{"formula": "WPd3Rh5", "sg": "Imm2", "xc": "r²SCAN", "mean atomic volume [Å³/atom]": 14.2}
{"formula": "Ti2S3Te", "sg": "P3m1", "xc": "HSE06+D3(BJ)", "mean atomic volume [Å³/atom]": 19.5}